Calculated properties

hybrid DFT (HSE06) run on In_P near the Al2O3/In-terminated InP(001) interface, 1.1 Å into the InP from interface 2, the lower cation-terminated (001) face of InP against Al2O3, at a site bonded to 4 In (remark: one site in one model; a metastable level; includes a wider rearrangement of the stack; this method missed its lab check; includes rebonding) finished: defect transition level above the valence band of InP for charge 0 → +1, without lattice relaxation after the transition = 0.27 eV, E_rel (q: 0 → +1, after the vertical transition) = 0.54 eV, ΔQ = (Σ m_i ΔR_i²)^½ between charge states +1 and 0 = 22.8 amu^½ Å